Computed values

Calculations on CoSi thermal ALD (Co(acac)3 → SiH2I2) on Co/Si-terminated CoSi(100) (doses: 10 Pa for 2 s then 100 Pa for 10 s, with 5 s purges, acac: acetylacetonate) with a mean-field microkinetic model on r2SCAN+rVV10//rev-vdW-DF2 (worse than guessing on published processes) (remark: this model missed its lab check; the model has no sink for the precursor's carbon, so any that stays limits growth; some by-products' volatility is assumed; the slab's lower magnetic state isn't used; no growth of CoSi, with solid SiC favoured; that may be false, as this functional puts deposition too far uphill) yield a net Co gain per ALD cycle at a substrate temperature of 300 °C of 0.00 atoms/nm², a net Si gain per ALD cycle at a substrate temperature of 300 °C of 0.00 atoms/nm², a net Co gain per ALD cycle at a substrate temperature of 400 °C of 0.0067 atoms/nm² and a net Si gain per ALD cycle at a substrate temperature of 400 °C of 0.013 atoms/nm².
With r2SCAN+rVV10//rev-vdW-DF2, we obtain for MoF3 on Mo(111) (remark: the same calculation in rev-vdW-DF2 missed its lab check on binding energies) a free energy of adsorption with harmonic vibrational contributions at 200 °C and 10 Pa of -4.88 eV, a free energy of adsorption with harmonic vibrational contributions at 300 °C and 10 Pa of -4.60 eV and a free energy of adsorption with harmonic vibrational contributions at 400 °C and 10 Pa of -4.32 eV.
With r2SCAN meta-GGA, we obtain for an O vacancy (charge +1; the missing O was bonded to 3 In; nearest metals In at 1.9 Å, In at 2.2 Å, In at 2.9 Å, Zn at 3.1 Å and Zn at 3.2 Å) in amorphous InZnO_x (In/Zn = 1/5) (remark: not checked against measurements; a learned potential made the glass; it may ionize in a larger cell; this form is never the stable one in HSE06) an In, Ga and H hyperfine-induced ESR width (SD of the full spectrum about its centre) of 212.5 mT, an rms width of the whole ESR spectrum from In, Ga and H hyperfine coupling with the dominant nucleus omitted of 102.2 mT and a normalized participation ratio of the spin density (~150-atom cell) of 0.077.
Calculations on an O atom (bonded to 2 In and 1 Ga at 1.87 to 2.10 Å) in InGaZnO4 in a low-density amorphous state at 5.53 g/cm³ (quenched sample no. 4, free of defects) with LAK on r2SCAN geometries (remark: such values missed their lab check; a learned potential made the glass) yield an oxygen-17 quadrupolar coupling C_Q of 4.91 MHz.
Calculations on the initial uptake of MoCl5 after the inhibitor trimethoxy(propyl)silane (100 Pa; a full layer wherever it stays) on bare ruthenium(0001) versus amorphous SiO2, OH coverage 4.1 nm⁻² (precursor supplied at 10 Pa) with transition-state theory on rev-vdW-DF2//r2SCAN+rVV10 (no better than guessing on published processes) (remark: this method missed its lab check on sticking probabilities; first steps on ideal surfaces, not a film's selectivity; one patch of a glass that a learned potential made; the slab has a lower form; this approach missed its lab check on selectivity; uptake on Ru(0001) may be too high; uptake on SiO2 may be too low) yield a log10 of the uptake rate ratio of Ru(0001) to SiO2 at 250 °C of 2.0, a log10 of the uptake rate ratio of Ru(0001) to SiO2 at 400 °C of 2.5 and a log10 of the uptake rate ratio of Ru(0001) to SiO2 at 550 °C of 2.8.
With HSE06 hybrid DFT, we obtain for OH on Se's site in free-standing monolayer 1T-HfSe2 (remark: depends on the cell's size; not checked against measurements) a formation energy when neutral (from O2 gas, H2 gas and solid Se) of -1.53 eV.
Calculations on the reaction Cl* + H* → HCl(g) (recombinative desorption) at the two atoms of one dimer (Ge-Cl and Ge-H) on otherwise clean Si(001)-2×1, with its top two layers of Ge (slab model with a 2.36 nm² lateral cell) with RPBE//r2SCAN+rVV10 (remark: r2SCAN+rVV10 missed its lab check on barriers) yield an activation barrier of 1.44 eV, a backward barrier from the adsorbed products of 0.17 eV and an energetic span of the reaction path, desorption included (largest rise from any state to a later one) of 1.44 eV.
Calculations on a Cl atom (bonded to Si of the surface; one of 2 alike) of reacted Si2Cl6 (split into Cl4Si2 (on Ni and Si) and 2 × Cl (on Si)) on bare NiSi(010), in the setting Pnma, whose b is the shortest axis (coverage 0.89 per nm²) with r2SCAN on r2SCAN+rVV10 geometries (remark: the thin slab distorts; the surface is metastable, as it has a lower form; other products may be lower) yield a ground-state Bader charge of Cl of -0.74 e, a Cl Bader charge (core-hole state, incl. hole charge) of -0.10 e, a change in adsorbate Bader electron population from the ground state to the core-hole state (overestimates electron transfer) of 0.52 and a peak-to-peak variation of the initial-state chlorine 2p3/2 shift among like atoms of 0.13 eV.
With ωB97M(2)//PBE0-D3(BJ), we obtain for the gas-phase reaction Ga(acnac) → Ga + acnac (acnac: 4-methylamino-3-penten-2-onato) (remark: not checked against measurements) a bond dissociation enthalpy, ΔH_298 of 405.5 kJ/mol.
Calculations on a nearest-neighbor H_i–Sr_Hf pair in monoclinic HfO2 (net magnetization 0 μB (q = +1), 1 μB (q = 0)) with HISS (remark: one charge is never the lowest (negative U); the host also self-traps holes; such barriers missed their lab check, and real ones can be far lower) yield an Eb,p (classical, CC diagram, q = 0 before capture) of 0.31 eV.
Calculations on tetragonal (P42/nmc) Hf0.5Zr0.5O2 co-doped with 12.5 at.% Sc and 12.5 at.% Nb (cation basis) (σ = 0, single SQS configuration, Hf12Zr12Sc4Nb4O64) with HSE06 hybrid DFT (remark: the same calculation in r2SCAN+rVV10 missed its lab check; the tetragonal cell is distorted, and is tetragonal only on average) yield an average clamped static dielectric constant of 45.7, a lowest eigenvalue of the clamped static dielectric tensor of 19.3, an intermediate principal static dielectric constant at constant strain of 42.6 and a largest eigenvalue of the static dielectric tensor at fixed strain of 75.1.
With DFT (PBEsol), we obtain for an adsorbed nickel cluster of 2 atoms on single-layer WSe2 (lowest total energy among the structures sampled, no cluster-surface reaction) (remark: the same calculation in r2SCAN+rVV10 missed its lab check; an atom lies within the surface; the flat form isn't level) an Eb = [n E_adatom/slab − E_cluster/slab − (n − 1) E_slab]/n of -0.03 eV, an energy required to detach a single atom from the cluster onto the bare surface as an isolated adatom of -0.07 eV, an excess energy per atom relative to the bulk metal of 2.10 eV and a binding energy per atom relative to free atoms (positive = bound) of 3.35 eV.
With LC-ωPBE-D3(BJ)/SMD//B3LYP-D4 with no outer waters, we obtain for the aqueous half-reaction [Ni(OH)3(H2O)3] + H⁺ + e⁻ ⇌ [Ni(OH)2(H2O)4] (remark: the same calculation in ωB97M-V/SMD missed its lab check; the method's mean absolute error on like measurements is 0.44 V) a standard redox potential (vs. SHE) of 1.74 V.
With optB88-vdW//rev-vdW-DF2, we obtain for the surface reaction CHNH* → CNH* + H* on the Al-terminated γ-TiAl(110) surface (remark: not checked against measurements) a surface reaction energy ΔE, each adsorbate in its own cell of -0.34 eV.
With rev-vdW-DF2, we obtain for the reaction ZnCl* + H* → Zn* + HCl* on W(110) (remark: this method puts whole depositions too far uphill) a surface reaction energy ΔE, each adsorbate in its own cell of 1.85 eV.
With r2SCAN on r2SCAN+rVV10 geometries, we obtain for a Si atom (in C6H15O3Si; bonded to 3 O, and to O of the surface) of reacted Si(OEt)4 (split into C6H15O3Si (on Ir and O) and C2H5O (on Ir)) on Ir(111)-(2×2) with 0.25 ML of O in fcc sites (θ = 0.98 nm⁻²) (remark: other products may be lower) a ground-state Bader charge of Si of 3.19 e, a Si Bader charge (core-hole state, incl. hole charge) of 3.38 e and a change in adsorbate Bader electron population from the ground state to the core-hole state (overestimates electron transfer) of 0.60.
With r2SCAN+rVV10, we obtain for an isolated slab with 8 metal-atom layers built from bulk P42/nmc ZrO2 in the (100) orientation (3.6 × 3.6 × 5.2 Å cell setting, +1.5% equibiaxial strain, adsorbate-free) (remark: not checked against measurements; it may have no barrier to the lower form; only metastable) a mean QTAIM charge of the cations in cation plane 1 from the surface (top and bottom averaged) of 2.60 e, a mean QTAIM charge of the cations in cation plane 2 from the surface (top and bottom averaged) of 2.66 e, a mean QTAIM charge of the cations in cation plane 3 from the surface (top and bottom averaged) of 2.69 e and a mean QTAIM charge of the cations in cation plane 4 from the surface (top and bottom averaged) of 2.68 e.
With ωB97X-D3(BJ), we obtain for the product complex for the gas-phase ligand-exchange reaction HfCl4 + AlI3 → HfCl3I + AlClI2 (singlet spin state) an Al-Cl bond distance (bond that forms during the reaction) of 2.18 Å and an Al-Cl Mayer bond order (bond formed by the reaction) of 0.88.
Calculations on the band of the symmetric C-H stretch of CH3 bonded to three Ru (one mode per cell) at the reacting site before the step Me* + H* → CH4 (earlier: CH4 dissociates at a bond to H) on bare Ru(0001) (1.0 nm² cell) with r2SCAN+rVV10 (remark: such values missed their lab check in r2SCAN+rVV10) yield a harmonic frequency of 2739 cm-1, an anharmonic wavenumber ν̃_anh (Morse approximation) of 2589 cm-1 and a harmonic band position after H → D exchange of 1973 cm-1.
With B3LYP-D4/C-PCM, we obtain for the third intermediate in the aqueous cleavage of the Si-O bond of Si(OH)F2-OSiH3 (a cluster model of SiO2) by water (helped by acetic acid) (3 further explicit waters, etchant at 1 mol/L, associative path; at this point: adduct) a Si–O_LG distance (LG: leaving group) of 1.886 Å.
Calculations on the reaction Ti(N(CH3)2)2(NH2)* → Ti(N(CH3)2)(NH2)* + N(CH3)2* on TiN(100) with non-spin-polarized r2SCAN+rVV10//rev-vdW-DF2 (remark: the same calculation in rev-vdW-DF2 missed its lab check; these minima needn't be the lowest) yield an ETS − E_min, with min the local minimum just before the transition state of 1.427 eV and an activation energy for the back reaction from the local minimum just after the saddle point of 0.732 eV.
Calculations on MoOF4 adsorbed on SiOCH model surface of methylated a-SiO2 (2.8 Si-CH3/nm², 1.4 OH/nm²) (1.45 nm² supercell, gas pressure 10 Pa) with transition-state theory on HSE06-D3(BJ)//r2SCAN+rVV10 (remark: not checked against measurements; one patch of a glass that a learned potential made; the slab may have a lower form) yield a base-10 logarithm of the equilibrium fractional coverage of the intact adsorbate at 250 °C, without reactions of -5.5.
With PBE0-D3(BJ), we obtain for the gas-phase reaction MoO2(NEt2)2 → MoO2(NEt2) + NEt2 an initial-state Mo-N bond length for the ligand that is lost of 1.930 Å, an overall Wiberg-Mayer bond order between the leaving ligand and the rest of the complex of 0.93, an inverse compliance constant of the breaking bond of 375 N/m, a Bader charge of the leaving ligand in the reactant of -0.37 e and a vertical electronic dissociation energy (unrelaxed fragments) of 367 kJ/mol.
With r2SCAN+rVV10, we obtain for the band of the antisymmetric Hf-N stretch of N bonded to two C and Hf (mixed with the rock of CH3 bonded to N; one mode per cell) at the reacting site after the step O-H* + Hf(NMe2)4 → O-Hf(NMe2)3* + HNMe2 on Ge(100)-(2×1), with one OH and one H on each dimer, and every OH on the same side of the row (1.3 nm² cell) (remark: the product may have lower forms) an avg. bond length (stretching bonds) of 2.019 Å, a Cartesian harmonic force constant k coupling the two atoms along their bond of 19.5 eV/Å² and a contribution of the assigned motion to the band of 49 %.